First-principles data

[PBEsol ΔSCF on r2SCAN geometries] 2H-WSe2 (P63/mmc), Cl atom occupying a Se lattice site neighboring a P atom occupying a Se lattice site, 2H polytype, at the measured lattice, charge 0, atom: P with 3 W at 2.43 Å, part of the defect (remark: such values missed their lab check, which had only other elements): P 2p core-level binding energy shift relative to substitutional P on the Se site in charge state -1 = 0.46 eV
[PBEsol ΔSCF on r2SCAN geometries] zinc-blende InP (F-43m), interstitial H next to interstitial H, charge 0, atom: P with 4 In at 2.55 to 2.58 Å, 3.0 Å from the defect (remark: such values missed their lab check, which had only other elements; one k-point can split like atoms by about 0.3 eV): P 2p core-level shift relative to the perfect crystal = -0.04 eV
[PBEsol ΔSCF on r2SCAN geometries] zinc-blende SiGe (F-43m), P on Ge's site next to a vacancy of Si, an ordered alloy, charge +1, atom: P with 3 Si at 2.29 to 2.31 Å, part of the defect (remark: such values missed their lab check, which had only other elements; one k-point can split like atoms by about 0.3 eV; less sure, as charge may have moved towards the hole): P 2p core-level binding energy shift relative to substitutional P on the Ge site in charge state +1 = -1.10 eV
[HSE06 ΔSCF on r2SCAN geometries] Ge, substitutional P neighboring interstitial O, at the measured lattice, charge +1, atom: P with 1 O at 1.57 Å and 3 Ge at 2.38 to 2.39 Å, part of the defect (remark: such values missed their lab check, which had only other elements; one k-point can split like atoms by about 0.3 eV): P 2p core-level binding energy shift relative to substitutional P on the Ge site in charge state +1 = 1.05 eV